Calculated properties

CaF2 (111) covered by Au (111) by r²SCAN+rVV10 -> metal–substrate distance 2.73 Å
ZrSiO4 (101) covered by Pt (111) by r²SCAN+rVV10 -> metal–substrate distance 2.34 Å
HfGeO4 (001) covered by Cu (111) by r²SCAN+rVV10 -> metal–substrate distance 2.10 Å
Sb(0001) on AlN(10−10) (wurtzite structure) by r²SCAN+rVV10 -> metal–substrate distance 2.37 Å
Nb2O5 (111) covered by Nb (110) by r²SCAN+rVV10 -> metal–substrate distance 1.17 Å
tetragonal zirconia-structured HfO2 (101) covered by TiN (001) by r²SCAN+rVV10 -> metal–substrate distance 1.98 Å
BaO-terminated BaZrO3 (001) covered by Li (110) by r²SCAN+rVV10 -> metal–substrate distance 2.62 Å
Mo2N (101) covered by Pt (001) by r²SCAN+rVV10 -> metal–substrate distance 1.84 Å
polar orthorhombic hafnia-structured HfO2 (110) covered by Cr (110) by r²SCAN+rVV10 -> metal–substrate distance 1.44 Å
tetragonal zirconia-structured ZrO2 (001) covered by NiAl (110) by r²SCAN+rVV10 -> metal–substrate distance 2.00 Å
PdSi (011) covered by Co (0001) by r²SCAN+rVV10 -> metal–substrate distance 1.71 Å
HfC (110) covered by Bi (0001) by r²SCAN+rVV10 -> metal–substrate distance 1.89 Å
corundum-structured Ga2O3 (0001) covered by Pd (001) by r²SCAN+rVV10 -> metal–substrate distance 1.96 Å
Zr-terminated CaZrO3 (010) covered by CuZn (110) by r²SCAN+rVV10 -> metal–substrate distance 2.42 Å
Pt(111) on Al2O3(100) (β-gallia structure) by r²SCAN+rVV10 -> metal–substrate distance 2.71 Å
zinc blende-structured SiC (110) covered by Na (110) by r²SCAN+rVV10 -> metal–substrate distance 1.99 Å
Ta3N5 (110) covered by TiN (001) by r²SCAN+rVV10 -> metal–substrate distance 2.03 Å
BaSO4 (001) covered by RuAl (110) by r²SCAN+rVV10 -> metal–substrate distance 2.18 Å
baddeleyite-structured HfO2 (001) covered by AgMg (110) by r²SCAN+rVV10 -> metal–substrate distance 1.70 Å
La2SiO5 (−101) covered by Ni (001) by r²SCAN+rVV10 -> metal–substrate distance 1.63 Å
TiAl(101) on Ca-ended CaTiO3(010) (orthorhombic perovskite structure) by r²SCAN+rVV10 -> metal–substrate distance 2.30 Å
RuAl(110) on OsO2(101) (rutile structure) by r²SCAN+rVV10 -> metal–substrate distance 1.46 Å
Sc(0001) on ReB2(10−10) (rhenium diboride structure) by r²SCAN+rVV10 -> metal–substrate distance 1.90 Å
Na2O (111) covered by Ni (111) by r²SCAN+rVV10 -> metal–substrate distance 2.76 Å